We ran rev-vdW-DF2 on the band of the Si-O stretch of O bonded to Hf and Si (mixed with the Hf-O stretch of O bonded to Hf and Si; motion of the slab's own bonds; one mode per cell) at the reacting site after the step O-H* + HfCp(NMe2)3 → O-Hf(C5H5)(NMe2)2* + HNMe2 on OH-terminated α-cristobalite SiO2(101) with 4.9 single Si-OH groups per nm² (simulation cell of 1.6 nm²) (remark: such values missed their lab check in r2SCAN+rVV10; the product may have lower forms) and found that its harmonic wavenumber is 1023 cm-1.
When an H atom (neighbours Ga at 1.53 Å (which has 3 O); nearest O at 2.48 and 2.49 Å) at an O vacancy holding one H (charge -1; as H on metal; the missing O was bonded to 3 Ga; nearest metals Ga at 1.9 Å, Ga at 2.4 Å, Ga at 2.5 Å, Ga at 2.7 Å and Zn at 3.4 Å) in a-InGaZnO4 model prepared by cooling at 3 K/ps is calculated with HSE06 on r²SCAN geometries (remark: such values missed their lab check, which had only other elements; a learned potential made the glass; it may ionize in a larger cell; metals trap two of the electrons, and in HSE06 such forms are almost never as stable as charge +1), the quadrupole coupling C_Q of ²H is 0.091 MHz and the field-gradient asymmetry η is 0.04.
When a C atom (bonded to 2 H, O and C) of intact adsorbed BuOH on bare (110)-oriented tungsten surface (at a coverage of 0.88/nm²) is calculated with r²SCAN+rVV10, the bond length C-H is 1.09 Å, the bond length C-O is 1.46 Å, the bond length C-C is 1.51 Å and the height above the adsorbate-free surface's top heavy atom is 3.3 Å.
We ran HSE06 ΔSCF on r²SCAN+rVV10 geometries on a Zr atom (in C9H24N3Zr; bonded to 3 N, and to 2 O of the surface) of the adsorbed product of the step O-H* + Zr(NEtMe)4 → O-Zr(NEtMe)3* + HNEtMe on surface-hydroxylated m-ZrO2(-111) (4.5 OH_br/nm²) (at a coverage of 0.75/nm²) (remark: its lab check passed, but had no case like this; the product may have lower forms; less sure for a transition metal in a compound) and found that its core-level Zr 3d5/2 binding-energy shift (relative to the substrate's own line) is -0.85 eV.
We ran GGA-PBEsol on the band of the Si-H stretch of SiH bonded to C and two Si (one mode per cell) at the reacting site after the step SiH2Cl2(g) → SiHCl2* + H* (at the two atoms of one dimer (bare Si and bare C)) on clean Si(001)-2×1 (2.4 nm² cell) (remark: the product may have lower forms) and found that its harmonic wavenumber is 2098 cm-1.
We ran r²SCAN+rVV10 on the removal of one surface atom as Cu(g) on initially bare Cu(111), after adsorbing 6.1 S per nm² (0.66 nm² cell) (remark: not checked against measurements; an upper bound) and found that its removal energy (at the easiest site found, with any ligands taken from the surface) is 4.69 eV.
We ran LAK on r²SCAN geometries on GaN (P63mc) with Ge on 2.78% of the N sites (1.2×10²¹ cm⁻³) (periodic array of neutral dopants, at the undoped r2SCAN lattice, no spin-orbit coupling) (remark: not checked against measurements; the valence band edge is ill-defined) and found that its calculated mean energy of the lowest majority-spin impurity band in the gap (above the valence band edge) is 0.50 eV, its calculated bottom of the lowest majority-spin impurity band in the gap (above the valence band edge) is 0.28 eV, its calculated top of the lowest majority-spin impurity band in the gap (above the valence band edge) is 0.69 eV, its filling of the lowest majority-spin impurity band in the gap is 100 %, its share on Ge of the lowest majority-spin impurity band in the gap is 30 % and its share on Ge's neighbors of the lowest majority-spin impurity band in the gap is 26 %.
We ran r²SCAN+rVV10//rev-vdW-DF2 on the reaction NbH2Cp2* → NbH2(Cp)* + (Cp)* on Si-terminated NbSi2(10-12) (remark: this method puts whole depositions too far uphill; the surface itself rearranges) and found that its reaction energy (each species adsorbed separately) is -0.97 eV.
When non-polar orthorhombic (Pbcn) HfO2 with Ti on 6.25% of the cation sites (clamped to the polar phase's (001) plane at -1% biaxial strain, in its own lowest orientation, one quasi-random Hf30Ti2O64 cell) is calculated with r²SCAN+rVV10, the mean Bader charge of Ti is 2.38 e, the mean Bader charge of Hf is 2.74 e and the mean Bader charge of O is -1.36 e.
When Cu at the Σ11 (113)[1-10] symmetric tilt grain boundary in fcc Ir (substituting for Ir, 2.72 solute atoms per nm²) is calculated with PBEsol + Landauer transport (remark: the same calculation in r2SCAN missed its lab check on pure metals' clean boundaries; may not be converged), the specific resistance added to the clean boundary's is 0.14 fΩ m², the specific resistance is 0.419 fΩ m², the mean electron reflection probability is 46.2 % and the Landauer conductance per area is 1.103 ×10¹⁵ S/m².
When the band of the Si-N stretch of NH2 bonded to Hf and Si (mixed with the motion of the slab's own bonds; 4 modes per cell) at the reacting site before the step N-HfCl3* + NH3 → N-HfCl2(NH2)* + HCl (earlier: HfCl4 binds at N-H and loses Cl as HCl) on (0001) surface of β-Si3N4 bearing 6.0 NH2 and 6.0 NH per square nanometer (simulation cell of 1.5 nm²) is calculated with r²SCAN+rVV10 (remark: such values missed their lab check in r2SCAN+rVV10), the harmonic wavenumber (intensity-weighted mean) is 798 cm-1 and the harmonic wavenumber with D in place of H is 781 cm-1.
When the reaction Hf(NMe2)4 → Hf(NMe2)3* + NMe2* (Hf(NMe2)4 = tetrakis(dimethylamido)hafnium) at a full inhibitor layer of HCOOH (bound by HCOOH → CHO2* + ½ H2; 7.6 per nm²), less one molecule per cell, on Ru (0001), bare (supercell area of 1.57 nm²) is calculated with r²SCAN+rVV10 (remark: not checked against measurements; the inhibitors move aside, over an unknown barrier), the transition-state energy (relative to the separated reactants) is 0.12 eV, the activation barrier (from the adsorbed state) is 1.07 eV, the shift of the transition-state energy by the inhibitor (inhibited less uninhibited surface, each at its best site) is 3.31 eV and the reaction energy (from the separated reactants to the adsorbed products) is -0.91 eV.